Simulation summary

clean (0001) surface of ruthenium, reaction [C2H5S]* + Ru(tmm)(CO)3 → [C2H5S]Ru(tmm)(CO)2* + CO (Ru(tmm)(CO)3 = tricarbonyl(trimethylenemethane)ruthenium) at a full inhibitor layer of diethyl sulfide (bound by Et2S → C2H5S* + C2H5*; 2.5 per nm²), 1.57 nm² slab cell, gas phase at 10 Pa; transition-state theory on rev-vdW-DF2//r2SCAN+rVV10 (remark: not checked against measurements; an unconfirmed saddle; with estimated vibrations); log10 of the rate constant from the adsorbed state in s⁻¹ at 250 °C 0.9
amorphous HfO2 with 6.7 OH/nm² after Mo(cht)(CO)3 → Mo(cht)(CO)2* + CO, reaction Mo(cht)(CO)2* + H2 → MoH(cht)(CO)2* + H* (with that H on an atom that held the fragment, with further changes of bonds), 1.19 nm² slab cell, gas phase at 10 Pa; transition-state theory on HSE06-D3(BJ)//r2SCAN+rVV10 (remark: not checked against measurements; one patch of a glass that a learned potential made; other bonds change too; the precursor's own reaction is doubtful; the reference surface relaxed to a lower form; the saddle may be that of another motion; the surface rearranged as it relaxed; with estimated vibrations); log10 of the rate constant from the adsorbed state in s⁻¹ at 250 °C 2.5
amorphous InGaZnO4 with 6.9 OH per 100 Å² of surface, reaction O-H* + Hf(MeCp)2Me(OMe) → O-Hf(MeCp)2(OMe)* + CH4 (Hf(MeCp)2Me(OMe) = methoxo(methyl)bis(methylcyclopentadienyl)hafnium), 1.16 nm² slab cell, gas phase at 10 Pa; transition-state theory on HSE06-D3(BJ)//r2SCAN+rVV10 (remark: r2SCAN+rVV10 missed its lab check on sticking probabilities; one patch of a glass that a learned potential made; the slab has a lower form); log10 of the rate constant from the adsorbed state in s⁻¹ at 250 °C 7.1
pristine TiN(100), reaction Mo(CO)6 → Mo(CO)5* + CO* at a full inhibitor layer of butanethiol (bound by BuSH → C4H9S* + ½ H2; 5.6 per nm²), 1.78 nm² slab cell, gas phase at 10 Pa; transition-state theory on rev-vdW-DF2//r2SCAN+rVV10 (remark: not checked against measurements; from a constrained structure, not a true saddle; its electronic state is in doubt; the reference layer relaxed to a lower form; with estimated vibrations); log10 of the rate constant from the adsorbed state in s⁻¹ at 250 °C -40.8
amorphous Ta2O5 with 4.7 OH·nm⁻² following the surface reaction O-H* + Ru(dmpd)2 → O-Ru(dmpd)* + Hdmpd, reaction Ru(dmpd)* + H2 → RuH(dmpd)* + H* (with that H on an atom that held the fragment), 1.27 nm² slab cell, gas phase at 10 Pa; transition-state theory on HSE06-D3(BJ)//r2SCAN+rVV10 (remark: not checked against measurements; a lower path may exist; an unconfirmed saddle; one patch of a glass that a learned potential made; the adsorbed and transition states count from slightly different forms of the surface; the precursor's own reaction is doubtful; the slab has a lower form; with estimated vibrations); log10 of the rate constant from the adsorbed state in s⁻¹ at 250 °C 2.4
model Ru native oxide: disordered RuO2 overlayer on Ru(0001), 3.8 OH per nm², reaction O-[C4H12NSi]* + Ru(EtCp)2 → O-Ru(EtCp)* + [C4H12NSi]EtCp (Ru(EtCp)2 = bis(ethylcyclopentadienyl)ruthenium) at a full inhibitor layer of bis(dimethylamino)dimethylsilane (bound by SiMe2(NMe2)2 + H* → SiC4H12N* + C2H7N; 1.9 per nm²), 1.57 nm² slab cell, gas phase at 10 Pa; transition-state theory on optB88-vdW//r2SCAN+rVV10 (remark: not checked against measurements; from a constrained structure, not a true saddle; its electronic state is in doubt; one patch of a glass that a learned potential made; with estimated vibrations); log10 of the rate constant from the adsorbed state in s⁻¹ at 250 °C -37.3
amorphous SiO2 with 4.1 OH per nm², reaction O-H* + CoCp(CO)2 → O-Co(CO)2* + CpH (CoCp(CO)2 = dicarbonyl(cyclopentadienyl)cobalt) at a full inhibitor layer of bis(dimethylamino)dimethylsilane (bound by SiMe2(NMe2)2 + H* → SiC4H12N* + C2H7N; 2.1 per nm²), 1.45 nm² cell, gas at 10 Pa; transition-state theory on optB88-vdW//r2SCAN+rVV10 (remark: not checked against measurements; one patch of a glass that a learned potential made; the slab has a lower form; with estimated vibrations); log10 of the rate constant from the adsorbed state in s⁻¹ at 250 °C -7.2
(2×1)-reconstructed Si(100) with each dimer capped by one NH2 and one H (NH2 groups all on the same side of the row), reaction N-H* + Hf(MeCp)2Me(OMe) → N-Hf(MeCp)2Me* + MeOH (Hf(MeCp)2Me(OMe) = methoxo(methyl)bis(methylcyclopentadienyl)hafnium), 1.18 nm² slab cell, gas phase at 10 Pa; transition-state theory on optB88-vdW//r2SCAN+rVV10 (remark: r2SCAN+rVV10 missed its lab check on sticking probabilities; a lower path may exist; crowded by its periodic images; with estimated vibrations); log10 of the rate constant from the adsorbed state in s⁻¹ at 250 °C 1.2
amorphous Al2O3 with 7.2 OH per 100 Å² of surface, reaction O-H* + MoO2(acac)2 → O-MoO2(acac)* + Hacac (MoO2(acac)2 = bis(acetylacetonato)dioxomolybdenum) at a full inhibitor layer of aniline (bound by aniline + OH* → C6H6N* + H2O; 4.5 per nm²), 1.11 nm² slab cell, gas phase at 10 Pa; transition-state theory on optB88-vdW//r2SCAN+rVV10 (remark: not checked against measurements; a surface atom is drawn up, over an unknown barrier; crowded by its periodic images; from a constrained structure, not a true saddle; one patch of a glass that a learned potential made; the slab has a lower form; with estimated vibrations); log10 of the rate constant from the adsorbed state in s⁻¹ at 250 °C -41.1
clean (110) surface of molybdenum, reaction [C4H9S]* + Al(iBu)3 → iBu* + [C4H9S]Al(iBu)2 (Al(iBu)3 = triisobutylaluminium) at a full inhibitor layer of butanethiol (bound by BuSH → C4H9S* + ½ H2; 5.9 per nm²), less one molecule per cell,, 1.54 nm² slab cell, gas phase at 10 Pa; transition-state theory on rev-vdW-DF2//r2SCAN+rVV10 (remark: not checked against measurements; a structure isn't fully relaxed; from a constrained structure, not a true saddle; with estimated vibrations); log10 of the rate constant from the adsorbed state in s⁻¹ at 250 °C -30.1
OH-terminated hexagonal La2O3(0001) at a coverage of 10.0 OH nm⁻², reaction HfCl4 → HfCl3* + Cl* at a full inhibitor layer of butanethiol (bound by BuSH + OH* → C4H9S* + H2O; 5.8 per nm²), 1.20 nm² slab cell, gas phase at 10 Pa; transition-state theory on ωB97M-V//r2SCAN+rVV10 (remark: not checked against measurements; an unconfirmed saddle; the inhibitors move aside, over an unknown barrier; the slab has a lower form; the surface has many forms, and lower ones may exist; with estimated vibrations); log10 of the rate constant from the adsorbed state in s⁻¹ at 250 °C -7.8
clean (111) surface of copper, reaction [C5H7N2]* + Ru(tmm)(CO)3 → [C5H7N2]Ru(tmm)(CO)2* + CO (Ru(tmm)(CO)3 = tricarbonyl(trimethylenemethane)ruthenium) at a full inhibitor layer of 1,3-dimethylimidazol-2-ylidene (bound by IMe → C5H7N2* + ½ H2; 3.4 per nm²), 1.48 nm² slab cell, gas phase at 10 Pa; transition-state theory on rev-vdW-DF2//r2SCAN+rVV10 (remark: not checked against measurements; from a constrained structure, not a true saddle; with estimated vibrations); log10 of the rate constant from the adsorbed state in s⁻¹ at 250 °C -27.0